We ran HSE06 on r2SCAN geometries on an O atom (bonded to 3 Ga at 1.86 to 1.96 Å) in a-Ga2O3 (undefected host, quenched structure no. 4) (remark: such values missed their lab check; a learned potential made the glass) and found that its ¹⁷O quadrupolar coupling constant C_Q is 5.84 MHz.